Computed values

ωB97M-V//PBE0-D3(BJ) predicts that the gas-phase reaction BiH2(NHMe) → BiH2 + NHMe (remark: not checked against measurements) has a bond dissociation enthalpy at 298 K of 184.4 kJ mol⁻¹, a Gibbs free energy change of the reaction at 298 K and 1 bar of 136 kJ mol⁻¹, a Gibbs free energy change of the reaction at 500 K and 1 bar of 103 kJ mol⁻¹ and a Gibbs free energy change of the reaction at 700 K and 1 bar of 71 kJ mol⁻¹. ωB97M-V//PBE0-D3(BJ) predicts that the gas-phase reaction GaMe2(NH2) → GaMe(NH2) + Me (remark: not checked against measurements) has a bond dissociation enthalpy at 298 K of 322.6 kJ mol⁻¹, a Gibbs free energy change of the reaction at 298 K and 1 bar of 275 kJ mol⁻¹, a Gibbs free energy change of the reaction at 500 K and 1 bar of 242 kJ mol⁻¹ and a Gibbs free energy change of the reaction at 700 K and 1 bar of 208 kJ mol⁻¹. ωB97M-V//PBE0-D3(BJ) in PySCF predicts that the gas-phase reaction Zn(vinyl)Cl → ZnCl + vinyl (remark: not checked against measurements) has a bond dissociation enthalpy at 298 K of 336.1 kJ mol⁻¹. ωB97M-V//PBE0-D3(BJ) gives the gas-phase reaction Zr(OMe)4(thf) → Zr(OMe)4 + THF (thf: tetrahydrofuran) (remark: not checked against measurements) a bond dissociation enthalpy at 298 K of 52.9 kJ mol⁻¹, a Gibbs free energy change of the reaction at 298 K and 1 bar of 5 kJ mol⁻¹, a Gibbs free energy change of the reaction at 500 K and 1 bar of -29 kJ mol⁻¹ and a Gibbs free energy change of the reaction at 700 K and 1 bar of -61 kJ mol⁻¹. r²SCAN-D4//PBE0-D3(BJ) predicts that the gas-phase reaction SeH(NEt2) → SeH + NEt2 (remark: not checked against measurements) has a bond dissociation enthalpy at 298 K of 178.0 kJ mol⁻¹. ωB97M(2)//PBE0-D3(BJ) predicts that the gas-phase reaction ReF2 → ReF + F (remark: a ground state's spin is unsure) has a bond dissociation enthalpy at 298 K of 543.3 kJ mol⁻¹. PBE0-D3(BJ) gives the gas-phase reaction Zn(NH2)(NMe2) → Zn(NH2) + NMe2 (remark: not checked against measurements) a bond dissociation enthalpy at 298 K of 273.5 kJ mol⁻¹ and a reaction entropy at 298 K and 1 bar of 170 J/(mol K). ωB97M-V//PBE0-D3(BJ) predicts that the gas-phase reaction Ge(iPrCp)2 → Ge(iPrCp) + iPrCp (remark: not checked against measurements) has a bond dissociation enthalpy at 298 K of 266.4 kJ mol⁻¹, a Gibbs free energy change of the reaction at 298 K and 1 bar of 201 kJ mol⁻¹, a Gibbs free energy change of the reaction at 500 K and 1 bar of 154 kJ mol⁻¹ and a Gibbs free energy change of the reaction at 700 K and 1 bar of 108 kJ mol⁻¹.